First-principles data

titanium tantalum cadmium carbide (Ti3TaCd2C2) [P3m1] by r2SCAN → bulk modulus 130 GPa
Ca2Sc3O6 [C2/m] by r2SCAN → bulk modulus 134 GPa
HfSeTe [P3m1] by r2SCAN+rVV10 → bulk modulus 30 GPa
FeNi3Pt4 [I4/mmm] by EAM (force field) → bulk modulus 213 GPa
Pd-In compound PdIn [C2/m] by MACE-MPA-0 (machine-learned potential) → bulk modulus 94 GPa
Fe-Pt-Pd compound FePt2Pd [Pmmm] by PBEsol → bulk modulus 237 GPa
Au-Zn-Ga compound Au8Zn2Ga [C2/m] by PET-MAD-S 1.6 (machine-learned potential) → bulk modulus 102 GPa
PbH3BrClF [Pnma] by rVV10 → bulk modulus 8 GPa
Ta6HfRu [I4/mmm] by PET-MAD-S 1.6 (machine-learned potential) → bulk modulus 163 GPa
In4Te2SeS [R3m] by HSE06+D3(BJ) → bulk modulus 32 GPa
lutetium indium gallium nitride (Lu4InGaN2) [P-6m2], in the Y4InGaN2 lattice by HSE06 → bulk modulus 73 GPa
La-Au-Zn compound LaAu2Zn2 [I4/mmm] by HSE06 → bulk modulus 85 GPa
La-Pd-Cu-Ga compound LaPdCuGa [R3m] by PET-OMat-S (machine-learned potential) → bulk modulus 74 GPa
V-Rh-Pt compound V3Rh2Pt [P4/mmm] by r2SCAN → bulk modulus 256 GPa
RbCrSe2O8 [P-3] by PET-OMat-S (machine-learned potential) → bulk modulus 24 GPa
IrNi5 [Cmmm] by SevenNet-0 (machine-learned potential) → bulk modulus 241 GPa